Formula	Symmetry	System	Method	Remark	Result
GeCSi4	P-1	-	DFT-PBE	-	calculated band gap 0.44 eV
(110)-oriented FeMnNi2 surface	P4/mmm, no. 123	3.7 Å thin film	DFT-PBE	-	average nearest-neighbor distance 2.436 Å; extent of the slab's atomic coordinates along the surface normal 2.108 Å; shortest nearest-neighbor distance 2.405 Å
PtSi	-	(100) film, about 11 Å thick	PW91	-	E_vac − E_F 4.97 eV
Sn2SiGe3	P3m1	(11-20) surface, 8.5 Å film, hydrogen-capped	DFT-PBE	-	calculated smallest direct gap 0.998 eV
ordered W0.5Mo0.5O3	P4mm, no. 99	F-for-O substitution (next to 1 W), 1/24 substitution	DFT-PBE	doubtful: it includes the strain energy of another functional's geometry	energy of substitution -1.25 eV
ordered Sn0.5Ge0.5Se	Pmc2_1, no. 26	2D sheet, 2-layer	rSCAN	doubtful	electron affinity χ 4.08 eV
A15 AlMo3	-	-	DFT-PBEsol	-	bulk elastic modulus 241 GPa
Au2SO4	Fddd, no. 70	2D sheet, 4-layer	r2SCAN+rVV10	-	electron affinity χ 4.33 eV
Sn2Ge2SSe3	Pm	-	GLLB-SC	-	calculated smallest direct gap 1.657 eV
(11-20)-oriented AlGaInAs3 surface	P3m1, no. 156	6.2 Å thin film	PET-OMat-S (machine-learned potential)	-	surface energy 0.56 J/m²
PbSi3C3Sn	-	sheet	DFT-PBE	doubtful	electronic DOS in a window of about ±0.4 eV centered on the Fermi energy 0.206 states/eV per atom
NbN	I41md	(110) surface, 7.2 Å film	r2SCAN+rVV10	-	ionization potential 2.87 eV